Computed values

compound  case  functional  remark  energy barrier relative to the adsorbed reactants [eV]  relative energy of the TS (separated reactants = 0) [eV]  Ea,rev (from adsorbed products) [eV]  overall barrier Eb (biggest climb from any state to a downstream state, up to and including desorption) [eV]
(101) face of α-cristobalite (SiO2) bearing 4.9 single silanols (≡Si–OH) per square nanometre  reaction O-Ti(OtBu)3* + H2O → O-Ti(OH)(OtBu)2* + tBuOH (co-reactant's ligand exchange; following O-H* + Ti(OtBu)4 → O-Ti(OtBu)3* + tBuOH; the grafted Ti is bonded to one O of the surface), cell area 1.63 nm²  rev-vdW-DF2//r²SCAN+rVV10  r2SCAN+rVV10 missed its lab check on barriers; a higher saddle may lie on the way  0.59  -0.12  0.16  0.97